DFT results

| Compound | Space group | Functional | Remark | Magnetic moment per atom [Bohr magnetons per atom] |
|---|---|---|---|---|
| Ca7MnHf6N14 | R-3 | DFT-r2SCAN | the magnetic order is undecided | 0.11 |
| TiTa2SbP6O24 | R3 | r2SCANh | - | 0.00 |
| Ca7Cu8NiO16 | Pmm2 | DFT-HSE06 | - | 0.06 |
| W4Nb5CsSi18N36 | P-6 | DFT-r2SCAN | - | 0.01 |
| cesium zirconium nitride (CsZr2N3) | P-3m1 | DFT-r2SCAN | - | 0.00 |
| Sc2Ti4GeO13 | Cm | DFT-r2SCAN | - | 0.00 |
| GaAu2Ge3As | Pmma | DFT-r2SCAN | - | 0.00 |
| lithium hafnium oxide (Li2HfO3) | C2/m | DFT-r2SCAN | - | 0.00 |